## Cu2GaAlO4 [Pmma]
PBEsol results
shear modulus (VRH average): 71.72 GPa
polycrystalline Young's modulus (Hill): 189.2 GPa
Voigt-Reuss-Hill Poisson ratio ν$_{VRH}$: 0.319
speed of sound (longitudinal, polycrystalline): 6.857 km s⁻¹
transverse sound velocity v$_{t}$ of the polycrystalline aggregate: 3.535 km s⁻¹

## Ti3Nb3Al2C4 [P-3m1]
PET-MAD-S 1.6 (machine-learned potential) results
shear modulus (VRH average): 123.9 GPa
polycrystalline Young's modulus (Hill): 300.9 GPa
elastic modulus C$_{11}$: 336.8 GPa
elastic modulus C$_{12}$: 94.12 GPa
elastic modulus C$_{13}$: 105.4 GPa
elastic modulus C$_{33}$: 300.3 GPa

## NbRu2Mo3 [Amm2]
PET-OMAD-S (machine-learned potential) results
remark: doubtful: the cell is unstable against strain in DFT
shear modulus (VRH average): 67.79 GPa
polycrystalline Young's modulus (Hill): 186.8 GPa
Voigt-Reuss-Hill Poisson ratio ν$_{VRH}$: 0.378
speed of sound (longitudinal, polycrystalline): 5.678 km s⁻¹
transverse sound velocity v$_{t}$ of the polycrystalline aggregate: 2.518 km s⁻¹
elastic-constant Debye temperature T$_{D}$: 342.4 K

## Ga$_{2}$AsSb [P3m1, trigonal]
PBEsol results
shear modulus (VRH average): 33.41 GPa
polycrystalline Young's modulus (Hill): 84.15 GPa
elastic modulus C$_{11}$: 105.4 GPa
elastic modulus C$_{12}$: 39.82 GPa
elastic modulus C$_{13}$: 26.22 GPa
elastic modulus C$_{33}$: 129.2 GPa